Computed values

formula & space group & functional & calculated maximum gap around the Fermi energy [eV] & calculated gap between the highest occupied and lowest unoccupied levels [eV] \\
\hline
Cs2 S4 U1 & I4/mmm, #139 & HSE06 hybrid DFT & 1.647 & 1.647 \\
In$_3$NP$_2$ & I$\bar{4}$m2, no. 119 & HSE06 hybrid DFT & 0.327 & 0.327 \\